Computed values

At the PBEsol (partly with r²SCAN force constants) + T-matrix and Boltzmann transport level, the iron interstitial in beta-silicon carbide (q = +2, n_def = 1 × 10²⁰ cm⁻³, no scattering by free carriers) (remark: the same calculation in r2SCAN missed its lab check on dopants that give free carriers; the defect's scattering is probably a little low; may not be converged in the phonon mesh) shows a lattice thermal conductivity κ_L at 200 K of 351 W m-1 K-1, a lattice thermal conductivity κ_L at 400 K of 183 W m-1 K-1 and a lattice thermal conductivity κ_L at 600 K of 128 W m-1 K-1.

According to r²SCAN + T-matrix and Boltzmann transport, the hydrogen interstitial in c-boron nitride (q = -1, n_def = 1 × 10²⁰ cm⁻³, no scattering by free carriers) (remark: this method missed its lab check on dopants that give free carriers; the defect's scattering is probably a little low) has a lattice thermal conductivity κ_L at 200 K of 830 W m-1 K-1, a lattice thermal conductivity κ_L at 400 K of 334 W m-1 K-1 and a lattice thermal conductivity κ_L at 600 K of 266 W m-1 K-1.

At the PBEsol (partly with r²SCAN force constants) + T-matrix and Boltzmann transport level, H on Ge's site in diamond-cubic Ge (space group Fd-3m) (charge -3, H relaxed off the site, like an interstitial beside a vacancy, no free-carrier scattering, 1e20 defects/cm³) (remark: the same calculation in r2SCAN missed its lab check on dopants that give free carriers; rough, as its electronic state depends on the k-points; the host's gap nearly or wholly closes in this functional; rough, as an atom is too loosely held to be harmonic; sensitive to a small gap between the defect's levels) shows a lattice thermal conductivity κ_L at 200 K of 17.5 W m-1 K-1, a lattice thermal conductivity κ_L at 400 K of 12.0 W m-1 K-1 and a lattice thermal conductivity κ_L at 600 K of 9.19 W m-1 K-1.

According to HSE06 (partly with r²SCAN force constants) + T-matrix and Boltzmann transport, the sodium interstitial in gallium arsenide (GaAs) (q = +1, n_def = 1 × 10²⁰ cm⁻³, no scattering by free carriers) (remark: the same calculation in r2SCAN missed its lab check on dopants that give free carriers; the defect's scattering is probably a little low) has a lattice thermal conductivity κ_L at 200 K of 50.7 W m-1 K-1, a lattice thermal conductivity κ_L at 400 K of 26.0 W m-1 K-1 and a lattice thermal conductivity κ_L at 600 K of 17.4 W m-1 K-1.

At the PBEsol (partly with r²SCAN force constants) + T-matrix and Boltzmann transport level, a rhodium-on-aluminum substitution in alpha-alumina (neutral defects, 1 × 10²⁰ cm⁻³, directionally averaged) (remark: the same calculation in r2SCAN missed its lab check) shows a lattice thermal conductivity κ_L at 200 K of 48.8 W m-1 K-1, a lattice thermal conductivity κ_L at 400 K of 21.5 W m-1 K-1 and a lattice thermal conductivity κ_L at 600 K of 14.4 W m-1 K-1.

According to HSE06 (partly with r²SCAN force constants) + T-matrix and Boltzmann transport, Al on In's site in zinc-blende InAs (space group F-43m) (neutral, 1e20 defects/cm³) (remark: the same calculation in r2SCAN missed its lab check) has a lattice thermal conductivity κ_L at 200 K of 30.9 W m-1 K-1, a lattice thermal conductivity κ_L at 400 K of 15.6 W m-1 K-1 and a lattice thermal conductivity κ_L at 600 K of 10.0 W m-1 K-1.

According to PBEsol (partly with r²SCAN force constants) + T-matrix and Boltzmann transport, a germanium-on-tin substitution in rutile tin dioxide (neutral defects, 1 × 10²⁰ cm⁻³, directionally averaged) (remark: the same calculation in r2SCAN missed its lab check) has a lattice thermal conductivity κ_L at 200 K of 55.6 W m-1 K-1, a lattice thermal conductivity κ_L at 400 K of 25.2 W m-1 K-1 and a lattice thermal conductivity κ_L at 600 K of 16.1 W m-1 K-1.

According to PBEsol (partly with r²SCAN force constants) + T-matrix and Boltzmann transport, Na on Mg's site in MgO (space group Fm-3m) (charge -1, no free-carrier scattering, 1e20 defects/cm³) (remark: the same calculation in r2SCAN missed its lab check on dopants that give free carriers; the defect's scattering is probably a little low) has a lattice thermal conductivity κ_L at 200 K of 79.7 W m-1 K-1, a lattice thermal conductivity κ_L at 400 K of 36.7 W m-1 K-1 and a lattice thermal conductivity κ_L at 600 K of 23.1 W m-1 K-1.

According to PBEsol (partly with r²SCAN force constants) + T-matrix and Boltzmann transport, a platinum-on-indium substitution in rhombohedral indium gallium zinc oxide (ZnInGaO4) (space group R3m) (ordered structure, charge state +1, phonon-carrier scattering neglected, defect concentration 1×10²⁰ cm⁻³, directionally averaged) (remark: the same calculation in r2SCAN missed its lab check on dopants that give free carriers; the defect's scattering is probably a little low; the real, disordered material conducts heat much less well) has a lattice thermal conductivity κ_L at 200 K of 35.2 W m-1 K-1, a lattice thermal conductivity κ_L at 400 K of 15.1 W m-1 K-1 and a lattice thermal conductivity κ_L at 600 K of 9.57 W m-1 K-1.

According to PBEsol (partly with r²SCAN force constants) + T-matrix and Boltzmann transport, interstitial Ni in zinc-blende GeSi (space group F-43m) (ordered model, neutral, 1e20 defects/cm³) (remark: the same calculation in r2SCAN missed its lab check; the real, disordered material conducts heat much less well; rough, as an atom is too loosely held to be harmonic) has a lattice thermal conductivity κ_L at 200 K of 69.0 W m-1 K-1, a lattice thermal conductivity κ_L at 400 K of 38.1 W m-1 K-1 and a lattice thermal conductivity κ_L at 600 K of 27.6 W m-1 K-1.

According to r²SCAN + T-matrix and Boltzmann transport, Cl on Si's site in diamond cubic Si (space group Fd-3m) (charge +1, no free-carrier scattering, 1e20 defects/cm³) (remark: this method missed its lab check on dopants that give free carriers; rough, as its electronic state depends on the k-points; rough, as an atom is too loosely held to be harmonic; its structure depends on the supercell's size) has a lattice thermal conductivity κ_L at 200 K of 79.4 W m-1 K-1, a lattice thermal conductivity κ_L at 400 K of 47.6 W m-1 K-1 and a lattice thermal conductivity κ_L at 600 K of 35.0 W m-1 K-1.

At the HSE06 (partly with r²SCAN force constants) + T-matrix and Boltzmann transport level, I on C's site in C (space group Fd-3m) (charge +1, no free-carrier scattering, 1e20 defects/cm³) (remark: the same calculation in r2SCAN missed its lab check on dopants that give free carriers; from a small supercell, whose images affect the defect strongly; the force constants are rough) shows a lattice thermal conductivity κ_L at 200 K of 523 W m-1 K-1, a lattice thermal conductivity κ_L at 400 K of 356 W m-1 K-1 and a lattice thermal conductivity κ_L at 600 K of 340 W m-1 K-1.

At the HSE06 (partly with r²SCAN force constants) + T-matrix and Boltzmann transport level, a tin-on-aluminum substitution in aluminum arsenide (AlAs) (q = +1, n_def = 1 × 10²⁰ cm⁻³, no scattering by free carriers) (remark: the same calculation in r2SCAN missed its lab check on dopants that give free carriers; the defect's scattering is probably a little low) shows a lattice thermal conductivity κ_L at 200 K of 54.0 W m-1 K-1, a lattice thermal conductivity κ_L at 400 K of 31.8 W m-1 K-1 and a lattice thermal conductivity κ_L at 600 K of 22.8 W m-1 K-1.

According to r²SCAN + T-matrix and Boltzmann transport, Si on P's site in zinc-blende InP (space group F-43m) (charge -1, no free-carrier scattering, 1e20 defects/cm³) (remark: this method missed its lab check on dopants that give free carriers; the defect's scattering is probably a little low; the change in the bonds probably reaches beyond the atoms calculated) has a lattice thermal conductivity κ_L at 200 K of 76.3 W m-1 K-1, a lattice thermal conductivity κ_L at 400 K of 35.4 W m-1 K-1 and a lattice thermal conductivity κ_L at 600 K of 21.2 W m-1 K-1.

According to r²SCAN + T-matrix and Boltzmann transport, Hf on Al's site in wurtzite AlN (space group P63mc) (charge +1, no free-carrier scattering, 1e20 defects/cm³, averaged over directions) (remark: this method missed its lab check on dopants that give free carriers; the defect's scattering is probably a little low) has a lattice thermal conductivity κ_L at 200 K of 143 W m-1 K-1, a lattice thermal conductivity κ_L at 400 K of 93.9 W m-1 K-1 and a lattice thermal conductivity κ_L at 600 K of 69.6 W m-1 K-1.

According to r²SCAN + T-matrix and Boltzmann transport, a hydrogen-on-oxygen substitution in monoclinic zirconia (3-fold O site, q = +1, 1e20 cm⁻³ defects, no phonon-carrier scattering, isotropic average) (remark: this method missed its lab check on dopants that give free carriers; the defect's scattering is probably a little low; the host's anharmonic force constants fit less well than usual) has a lattice thermal conductivity κ_L at 200 K of 15.7 W m-1 K-1, a lattice thermal conductivity κ_L at 400 K of 7.64 W m-1 K-1 and a lattice thermal conductivity κ_L at 600 K of 5.30 W m-1 K-1.

At the r²SCAN + T-matrix and Boltzmann transport level, B on P's site in zinc-blende GaP (space group F-43m) (charge -2, no free-carrier scattering, 1e20 defects/cm³) (remark: this method missed its lab check on dopants that give free carriers; the defect's scattering is probably a little low) shows a lattice thermal conductivity κ_L at 200 K of 127 W m-1 K-1, a lattice thermal conductivity κ_L at 400 K of 60.0 W m-1 K-1 and a lattice thermal conductivity κ_L at 600 K of 37.9 W m-1 K-1.

According to PBEsol (partly with r²SCAN force constants) + T-matrix and Boltzmann transport, an iron-on-hafnium substitution in m-hafnium oxide (orientation-averaged, defect charge -1, spin moment 5 μ_B, concentration 1·10²⁰ cm⁻³, neglecting scattering by free electrons and holes) (remark: the same calculation in r2SCAN missed its lab check on dopants that give free carriers; the defect's scattering is probably a little low; leaves out scattering by the defect's spin or reorientation; the host's anharmonic force constants fit less well than usual) has a lattice thermal conductivity κ_L at 200 K of 18.0 W m-1 K-1, a lattice thermal conductivity κ_L at 400 K of 8.76 W m-1 K-1 and a lattice thermal conductivity κ_L at 600 K of 6.00 W m-1 K-1.

According to HSE06 (partly with r²SCAN force constants) + T-matrix and Boltzmann transport, an indium-on-gallium substitution in corundum-type gallium oxide (neutral defects, 1 × 10²⁰ cm⁻³, directionally averaged) (remark: the same calculation in r2SCAN missed its lab check) has a lattice thermal conductivity κ_L at 200 K of 23.2 W m-1 K-1, a lattice thermal conductivity κ_L at 400 K of 10.2 W m-1 K-1 and a lattice thermal conductivity κ_L at 600 K of 6.76 W m-1 K-1.

At the HSE06 (partly with r²SCAN force constants) + T-matrix and Boltzmann transport level, a lanthanum-on-gallium substitution in gallium nitride (GaN) (neutral defects, 1 × 10²⁰ cm⁻³, directionally averaged) (remark: the same calculation in r2SCAN missed its lab check; from a small supercell, whose images affect the defect strongly) shows a lattice thermal conductivity κ_L at 200 K of 124 W m-1 K-1, a lattice thermal conductivity κ_L at 400 K of 75.6 W m-1 K-1 and a lattice thermal conductivity κ_L at 600 K of 56.4 W m-1 K-1.

According to HSE06 (partly with r²SCAN force constants) + T-matrix and Boltzmann transport, the nitrogen interstitial in cubic boron arsenide (space group F-43m) (q = -1, n_def = 1 × 10²⁰ cm⁻³, no scattering by free carriers) (remark: the same calculation in r2SCAN missed its lab check on dopants that give free carriers; from a small supercell, whose images affect the defect strongly; rough, as an atom is too loosely held to be harmonic; rough, as it relaxed to another structure than r2SCAN's; that move may be an artifact of one k-point; rough, as its distortion may be an artifact of one k-point) has a lattice thermal conductivity κ_L at 200 K of 273 W m-1 K-1, a lattice thermal conductivity κ_L at 400 K of 176 W m-1 K-1 and a lattice thermal conductivity κ_L at 600 K of 141 W m-1 K-1.

As measured, BP (F-43m) has a thermal conductivity of 540 W/(m K). At the HSE06 (partly with r²SCAN force constants) + Boltzmann transport (3- and 4-phonon and isotope scattering) level, zinc blende boron phosphide (remark: only informally compared with measurements) shows a lattice thermal conductivity κ_L at 200 K of 1050 W m-1 K-1, a lattice thermal conductivity κ_L at 300 K of 536 W m-1 K-1, a lattice thermal conductivity κ_L at 400 K of 354 W m-1 K-1 and a lattice thermal conductivity κ_L at 600 K of 211 W m-1 K-1.

At the r²SCAN + T-matrix and Boltzmann transport level, Cl on O's site in bixbyite In2O3 (space group Ia-3) (charge +1, no free-carrier scattering, 1e20 defects/cm³) (remark: this method missed its lab check on dopants that give free carriers; the defect's scattering is probably a little low) shows a lattice thermal conductivity κ_L at 200 K of 19.5 W m-1 K-1, a lattice thermal conductivity κ_L at 400 K of 8.93 W m-1 K-1 and a lattice thermal conductivity κ_L at 600 K of 6.03 W m-1 K-1.

At the PBEsol (partly with r²SCAN force constants) + T-matrix and Boltzmann transport level, a carbon-on-antimony substitution in gallium antimonide (GaSb) (q = -1, n_def = 1 × 10²⁰ cm⁻³, no scattering by free carriers) (remark: the same calculation in r2SCAN missed its lab check on dopants that give free carriers; the defect's scattering is probably a little low; the host's gap nearly or wholly closes in this functional) shows a lattice thermal conductivity κ_L at 200 K of 25.5 W m-1 K-1, a lattice thermal conductivity κ_L at 400 K of 14.0 W m-1 K-1 and a lattice thermal conductivity κ_L at 600 K of 9.27 W m-1 K-1.